crystal & symmetry & system & functional & result \\
\hline
Ti2PS2 & R-3m & Hf substituting for Ti, 1 in 14 & r2SCAN+D3(BJ) & density of states within about 0.4 eV of the Fermi energy 0.417 states/eV per atom \\
ThCr2Si2-type Ru$_{2}$BaAs$_{2}$ & #139 & substitutional Zn impurity at the As site (Zn$_{As}$), dopant: Zn, 25% & r2SCAN & density of states within about 0.4 eV of the Fermi energy 0.510 states/eV per atom \\
Bi$_{4}$BaO$_{6}$Br$_{2}$ & #139 & substitutional N impurity at the O site (N$_{O}$) (next to 2 Bi), 1/12 substitution & HSE12s & density of states within about 0.4 eV of the Fermi energy 0.095 states/eV per atom \\
Au$_{5}$Nb & #10 & - & optPBE-vdW & density of states within about 0.4 eV of the Fermi energy 0.807 states/eV per atom \\
Pt16Au2Ag9 & Imm2 & close pair & HISS & density of states within about 0.4 eV of the Fermi energy 0.492 states/eV per atom \\
In$_{2}$PdHf & #123 & - & WC & density of states within about 0.4 eV of the Fermi energy 0.430 states/eV per atom \\
Al$_{5}$Fe & #140 & substitutional Hg impurity at the Al site (Hg$_{Al}$) (2-fold site), 1/40 substitution & HISS & density of states within about 0.4 eV of the Fermi energy 0.332 states/eV per atom \\
Tl$_{2}$Pd$_{3}$Se$_{2}$ & #166 & substitutional S impurity at the Se site (S$_{Se}$), 1/8 substitution & LAK & density of states within about 0.4 eV of the Fermi energy 0.516 states/eV per atom \\
Ru$_{5}$Cu$_{3}$Ni & #44 & - & WC & density of states within about 0.4 eV of the Fermi energy 0.970 states/eV per atom \\
Ga$_{4}$Pd$_{3}$Pt & #146 & substitutional In impurity at the Pd site (In$_{Pd}$), 1/12 substitution & HSEsol & density of states within about 0.4 eV of the Fermi energy 0.152 states/eV per atom \\
Sc$_{6}$Ge$_{2}$PTe$_{3}$ & #12 & neutral Te vacancy defect (Vac$_{Te}$) (site 1 of 2), 36-atom supercell & LDA & density of states within about 0.4 eV of the Fermi energy 0.387 states/eV per atom \\
ordered Sn$_{0.1}$Ge$_{0.9}$ & #119 & - & LDA & density of states within about 0.4 eV of the Fermi energy 0.042 states/eV per atom \\
Hf$_{15}$Te$_{10}$Br$_{2}$ & #8 & near configuration & PBEsol & density of states within about 0.4 eV of the Fermi energy 0.505 states/eV per atom \\
Ti2SnN & P63/mmc & As substituting for Sn, 1 in 8 & HSE06 & density of states within about 0.4 eV of the Fermi energy 0.479 states/eV per atom \\
Ti$_{2}$Si$_{3}$ & #69 & - & vdW-DF3-opt1 & density of states within about 0.4 eV of the Fermi energy 0.365 states/eV per atom \\
Ga$_{7}$PdY$_{2}$ & #99 & neutral Ga vacancy defect (Vac$_{Ga}$) (site 5 of 5), 30-atom supercell & r2SCAN & density of states within about 0.4 eV of the Fermi energy 0.281 states/eV per atom \\
Zn$_{2}$IrMg & #119 & - & PBEsol & density of states within about 0.4 eV of the Fermi energy 0.363 states/eV per atom \\
Ga$_{4}$Ca & #2 & - & r2SCAN & density of states within about 0.4 eV of the Fermi energy 0.186 states/eV per atom \\
W$_{3}$Zr$_{3}$C$_{5}$ & #8 & substitutional Hf impurity at the Zr site (Hf$_{Zr}$) (site 1 of 2), dopant: Hf, 16.7% & r2SCAN & density of states within about 0.4 eV of the Fermi energy 0.356 states/eV per atom \\
Pt$_{4}$Co & #139 & neutral Co vacancy defect (Vac$_{Co}$), 25-atom supercell & PBEsol & density of states within about 0.4 eV of the Fermi energy 1.290 states/eV per atom; electron spin polarization in an energy window around E$_{F}$ -11.56 %; M$_{tot}$ per cell 12.08 μ_B; maximum site-projected spin moment 1.974 μ_B \\
Ta3RuSe8 & Cm & As substituting for Se (site 2 of 4), 1 in 16 & HSE06 & density of states within about 0.4 eV of the Fermi energy 0.307 states/eV per atom \\
InAg$_{2}$ & #62 & - & optPBE-vdW & density of states within about 0.4 eV of the Fermi energy 0.296 states/eV per atom \\
Ga$_{5}$RuHf & #123 & neutral Ru-on-Ga antisite defect (Ru$_{Ga}$) (11-fold site), 28-atom supercell & mBEEF & density of states within about 0.4 eV of the Fermi energy 0.422 states/eV per atom \\
La$_{2}$Mg$_{6}$Si$_{3}$ & #157 & substitutional Hf impurity at the La site (Hf$_{La}$), 1/12 substitution & PBEsol & density of states within about 0.4 eV of the Fermi energy 0.247 states/eV per atom \\